{"formula": "Nb4OsGe3", "sg": "I4/mcm", "xc": "r2SCAN", "mean atomic volume [A^3/atom]": 16.1}
{"formula": "SrIr2O7", "sg": "Imma", "xc": "r2SCAN", "magnetization M [μB per atom]": 0.20}
{"formula": "H1 Mo1 V2", "sg": "I-4m2, #119", "xc": "r2SCAN", "bulk resistivity at room temperature [uOhm cm]": 14.7}
{"formula": "Ga1 O2 Pd1", "sg": "P6_3/mmc, #194", "case": "(10-10) slab", "xc": "r2SCAN", "specific surface energy [J/m²]": 1.08}
{"formula": "BaAlGe", "sg": "P63/mmc", "xc": "r2SCAN", "crystal density [g/cm³]": 4.62, "energy relative to the most stable decomposition products [meV per atom]": -26, "cohesive energy per atom [eV/atom]": 3.75, "Fermi-level density of states [per eV per atom]": 0.45}
{"formula": "P1 Te2 Ti2", "sg": "R-3m, #166", "xc": "r2SCAN+rVV10", "shear modulus μ [GPa]": 28, "modulus of elasticity in tension [GPa]": 70}
{"formula": "Au2 Sn2 Sr1", "sg": "P4/nmm, #129", "xc": "r2SCAN", "mean atomic volume [A^3/atom]": 25.2}
{"formula": "S4 W3", "sg": "R-3, #148", "xc": "r2SCAN", "heat of formation [eV/atom]": -0.59}
{"formula": "Bi1 Cs1 Pb1", "sg": "C222_1, #20", "case": "(110) slab", "xc": "r2SCAN", "specific surface energy [J/m²]": 0.18}
{"formula": "orthorhombic VPO4", "sg": "Cmcm, #63", "xc": "HSE06", "calculated Eg [eV]": 3.18}
{"formula": "Ni3CdGaGe", "sg": "P-6m2", "xc": "r2SCAN", "magnetization M [μB per atom]": 0.00}
{"formula": "rhombohedral Mn5Al8", "case": "double counting: fixed, bands: r2scan, kelvin: 600", "xc": "r2SCAN+DMFT at 600 K with a fixed double counting, paramagnetic, with an assumed rate for phonons", "electrical resistivity at 600 K from dynamical mean-field theory [uOhm cm]": 273, "thermopower S (DMFT, PM phase, 600 K) [μV K⁻¹]": 10}